Calculated properties

HSE12 gives tetragonal Pt2Cu (space group I4/mmm, #139) an electronic density of states near the Fermi level (within about 0.2 eV) of 0.545 states/eV per atom and a ⟨vF⟩ of 6.781 10⁵ m/s.

HSE06 predicts that a (10-10)-oriented trigonal Sr6Rh2Ag surface (space group P-31m, #162) (thickness t = 12.7 Å) has an electronic density of states near the Fermi level (within about 0.2 eV) of 0.542 states/eV per atom.

HSE06 predicts that a (100)-oriented orthorhombic Y3IrO surface (space group Cmcm, #63) (thickness t = 3.7 Å) (remark: doubtful) has an electronic density of states near the Fermi level (within about 0.2 eV) of 0.622 states/eV per atom.

MS1 gives a (11-20)-oriented rhombohedral SrNiCu2 surface (space group R3m, #160) (thickness t = 10.3 Å) an electronic density of states near the Fermi level (within about 0.2 eV) of 0.513 states/eV per atom.

HSE06 predicts that an atomically thin sheet of monoclinic TaMoS2Te2 (space group Pm, #6) (2-layer-thick film) has an electronic density of states near the Fermi level (within about 0.2 eV) of 0.384 states/eV per atom.

LDA predicts that the (110) surface of Rh3Ni (space group Pmmm) (6.5 Å film) has an electronic density of states near the Fermi level (within about 0.2 eV) of 1.922 states/eV per atom.

SOGGA predicts that a (110)-oriented monoclinic Pd5Zn6 surface (space group C2/m, #12) (thickness t = 10.5 Å) has an electronic density of states near the Fermi level (within about 0.2 eV) of 0.329 states/eV per atom.

PBEsol gives the (001) surface of Ta2MoGe2Si4 (space group C2) (13.2 Å film) an electronic density of states near the Fermi level (within about 0.2 eV) of 0.606 states/eV per atom.

MS1 predicts that the (110) surface of Y2Ni3 (space group Cmce) (8.8 Å film) has an electronic density of states near the Fermi level (within about 0.2 eV) of 0.793 states/eV per atom.

PBEsol gives a thin film exposing the (100) face of AuGeTe4 (thickness: approx. 10 Å, indexing: ordered cell, substitution: S for outermost Te) (remark: doubtful) an electronic density of states near the Fermi level (within about 0.2 eV) of 0.434 states/eV per atom.

PBEsol gives the (010) surface of Ba4Sr2Ca3 (space group C2/m) (7.0 Å film) an electronic density of states near the Fermi level (within about 0.2 eV) of 1.762 states/eV per atom.

HSE06+D3(BJ) predicts that monoclinic PdSnSe4 (space group P2/m, #10) has an electronic density of states near the Fermi level (within about 0.2 eV) of 0.065 states/eV per atom.

r2SCAN predicts that rhombohedral GeSi3C (space group R-3m, #166) has an electronic density of states near the Fermi level (within about 0.2 eV) of 0.045 states/eV per atom.

PBEsol predicts that the (010) surface of PuCoC2 (space group Amm2) (9.0 Å film) (remark: doubtful) has an electronic density of states near the Fermi level (within about 0.2 eV) of 1.825 states/eV per atom, a near-EF spin polarization of 89.96 % and a maximum local spin moment of 4.553 Bohr magnetons.

PBEsol predicts that trigonal CeAl2Ge2 (space group P-3m1, #164) (remark: doubtful) has an electronic density of states near the Fermi level (within about 0.2 eV) of 1.617 states/eV per atom.

r2SCAN+SOC gives the (11-20) surface of LaZnSi (space group P-6m2) (10.4 Å film) an electronic density of states near the Fermi level (within about 0.2 eV) of 0.707 states/eV per atom.

rev-vdW-DF2 predicts that a thin film exposing the (110) face of Hf4C3N (approx. thickness: 11 Å, orientation: {100} (parent cubic basis)) has an electronic density of states near the Fermi level (within about 0.2 eV) of 0.164 states/eV per atom.

PBEsol predicts that Ca3Ni2Ga4 (space group C2/m) has an electronic density of states near the Fermi level (within about 0.2 eV) of 0.561 states/eV per atom, a shear modulus (VRH average) of 23.75 GPa, an aggregate Young's modulus Y (VRH) of 62.67 GPa, a polycrystalline Poisson's ratio ν (Hill average) of 0.319, a longitudinal wave velocity of the polycrystalline aggregate of 4.301 km s⁻¹ and a polycrystalline transverse sound velocity of 2.216 km s⁻¹.

r2SCAN predicts that the (11-20) surface of CoNiCu6 (space group R3m) (6.2 Å film) has an electronic density of states near the Fermi level (within about 0.2 eV) of 0.422 states/eV per atom and a maximum local spin moment of 2.138 Bohr magnetons.

vdW-DF-cx predicts that a (100)-oriented tetragonal YCu4Zn2 surface (space group I4/mmm, #139) (thickness t = 6.4 Å) has an electronic density of states near the Fermi level (within about 0.2 eV) of 0.426 states/eV per atom.

LDA predicts that hexagonal ScNi2Sb (space group P63/mmc, #194) (remark: doubtful: the average over energy may be far from the value at the Fermi level itself, and can even change the other way) has an electronic density of states near the Fermi level (within about 0.2 eV) of 0.679 states/eV per atom.

HSE06 predicts that the (001) surface of Ag2In (space group Cmcm) (12.0 Å film) has an electronic density of states near the Fermi level (within about 0.2 eV) of 0.243 states/eV per atom.

HSE06 predicts that the (11-20) surface of HfTi2C2 (space group R-3m) (6.3 Å film) has an electronic density of states near the Fermi level (within about 0.2 eV) of 0.523 states/eV per atom.

PBEsol gives CrSi (space group P4/nmm) an electronic density of states near the Fermi level (within about 0.2 eV) of 0.418 states/eV per atom and a ⟨vF⟩ of 3.126 10⁵ m/s.